Simulation summary

TeSe3 [Im-3m]; r2SCAN (remark: doubtful: the cell and its end members may not have kept one structure); mixing enthalpy (reference states: Te and Se, both in space group Pm3̄m) 1.688 meV per atom
TeSe [P4/mmm]; PBE (remark: doubtful: it includes the strain energy of another functional's geometry); mixing enthalpy (reference states: Te and Se, both in space group Pm3̄m) -8.020 meV per atom